Calculated properties

PBEsol + Boltzmann transport gives Ti-covered hcp Ru(112̄0), coverage of one Ti atom per surface cell (80 Å² surface cell) (remark: the same calculation in r2SCAN missed its lab check) a diffuseness 1 - p of electron scattering (share of drift momentum lost, 0 if specular) of 0.710, an added resistivity times thickness per surface of a thick film (averaged over current directions) of 5.49 μΩ cm nm, an added resistivity times thickness per surface of a thick film (current along [0001]) of 3.02 μΩ cm nm, an added resistivity times thickness per surface of a thick film (current along [1-100]) of 7.97 μΩ cm nm, a diffuse-scattering cross-section per defect of 7.4 Å² and a rise in resistivity times thickness over the clean surface's, scaled to one defect per nm² of 0.57 μΩ cm nm.

r2SCAN + Boltzmann transport predicts that atomically rough CsCl-structured NiAl(110) (self-adatom coverage 0.25 ML, random lattice sites) (mean of 2 samples, 93 Å² surface cell) (remark: this method missed its lab check on pure metals) has a diffuseness 1 - p of electron scattering (share of drift momentum lost, 0 if specular) of 0.655, an added resistivity times thickness per surface of a thick film (averaged over current directions) of 9.07 μΩ cm nm, an added resistivity times thickness per surface of a thick film (current along [001]) of 6.99 μΩ cm nm and an added resistivity times thickness per surface of a thick film (current along [1-10]) of 11.15 μΩ cm nm.

r2SCAN + Boltzmann transport gives fcc Cu(111) roughened by a compact island of about half a monolayer of its own atoms (89 Å² surface cell) (remark: this method missed its lab check) a diffuseness 1 - p of electron scattering (share of drift momentum lost, 0 if specular) of 0.557 and an added resistivity times thickness per surface of a thick film of 6.50 μΩ cm nm.

PBEsol + Boltzmann transport gives N-covered fcc Ir(111), 7.8 N atoms nm⁻², random deposition followed by annealing (mean of 2 samples, 102 Å² surface cell) (remark: the same calculation in r2SCAN missed its lab check) a diffuseness 1 - p of electron scattering (share of drift momentum lost, 0 if specular) of 0.846 and an added resistivity times thickness per surface of a thick film of 4.97 μΩ cm nm.